the gas-phase dissociative ionization e⁻ + BCl2(NSi2H6) → BCl2⁺ + NSi2H6 + 2 e⁻ by ωB97M-V//ωB97X-D3(BJ) (remark: not checked against measurements) → minimum energy thermochemically required for the reaction at 0 K 13.11 eV
gas-phase dissociative ionization e⁻ + MoCl3(OtBu) → MoCl2(OtBu)⁺ + Cl + 2 e⁻ by ωB97M-V//ωB97X-D3(BJ) (remark: not checked against measurements) → minimum energy thermochemically required for the reaction at 0 K 11.09 eV
dissociative electron capture by Sn(SH)4 in the gas phase giving Sn(SH)3 + SH⁻ by CCSD(T)//ωB97X-D3(BJ) (remark: not checked against measurements) → minimum energy thermochemically required for the reaction at 0 K 0.66 eV
the gas-phase dissociative electron attachment e⁻ + GeH3(vinyl) → GeH3 + C2H3⁻ by r2SCAN-D4//ωB97X-D3(BJ) (remark: not checked against measurements) → minimum energy thermochemically required for the reaction at 0 K 2.91 eV
the gas-phase dissociative electron attachment e⁻ + AgCl → Ag⁻ + Cl by B2GP-PLYP-D3(BJ)//ωB97X-D3(BJ) (remark: not checked against measurements) → minimum energy thermochemically required for the reaction at 0 K 1.93 eV
gas-phase reaction e + Ir(CO)2(NO) → NO⁺ + Ir(CO)2 + 2e by CCSD(T)//ωB97X-D3(BJ) (remark: not checked against measurements; some of this molecule's thresholds have a large triples correction) → minimum energy thermochemically required for the reaction at 0 K 11.31 eV
gas-phase dissociative electron attachment e⁻ + Ir(NMe2)3 → Ir(NMe2)2 + NMe2⁻ by ωB97M-V//ωB97X-D3(BJ) (remark: not checked against measurements) → minimum energy thermochemically required for the reaction at 0 K 2.43 eV
gas-phase dissociative electron attachment e⁻ + InEt(hmds) → InEt⁻ + hmds, hmds: bis(trimethylsilyl)amido by PBE0-D3(BJ)//ωB97X-D3(BJ) (remark: not checked against measurements) → minimum energy thermochemically required for the reaction at 0 K 1.79 eV
the gas-phase ion-pair formation e⁻ + HfCp2H2 → HfCp2H⁺ + H⁻ + e⁻ by r2SCAN-D4//ωB97X-D3(BJ) (remark: not checked against measurements) → minimum energy thermochemically required for the reaction at 0 K 8.15 eV
gas-phase dissociative ionization e⁻ + TeMe2 → TeMe + CH3⁺ + 2 e⁻ by CCSD(T)//ωB97X-D3(BJ) (remark: not checked against measurements) → minimum energy thermochemically required for the reaction at 0 K 12.00 eV
gas-phase dissociative electron attachment e⁻ + InHEt → InH + C2H5⁻ by ωB97M-V//ωB97X-D3(BJ) (remark: not checked against measurements) → minimum energy thermochemically required for the reaction at 0 K 1.17 eV
dipolar dissociation (DD) channel e⁻ + GaCl2(OH) → Cl⁻ + [GaCl(OH)]⁺ + e⁻ (gas phase) by CCSD(T)//ωB97X-D3(BJ) (remark: not checked against measurements) → minimum energy thermochemically required for the reaction at 0 K 8.67 eV
gas-phase ion-pair formation e⁻ + ZnHPh → ZnH⁺ + Ph⁻ + e⁻ by ωB97M-V//ωB97X-D3(BJ) (remark: not checked against measurements) → minimum energy thermochemically required for the reaction at 0 K 10.23 eV
gas-phase negative ion formation via e⁻ + N2H4 → N2H3 + H⁻, parent molecule: hydrazine by CCSD(T)//ωB97X-D3(BJ) (remark: not checked against measurements) → minimum energy thermochemically required for the reaction at 0 K 2.74 eV
dipolar dissociation (DD) channel e⁻ + CrBr3 → Br⁻ + [CrBr2]⁺ + e⁻ (gas phase) by r2SCAN-D4//ωB97X-D3(BJ) (remark: not checked against measurements) → minimum energy thermochemically required for the reaction at 0 K 8.36 eV
gas-phase dissociative electron attachment e⁻ + SiH2(nBu) → SiH(nBu)⁻ + H by ωB97M-V//ωB97X-D3(BJ) (remark: not checked against measurements) → minimum energy thermochemically required for the reaction at 0 K 2.07 eV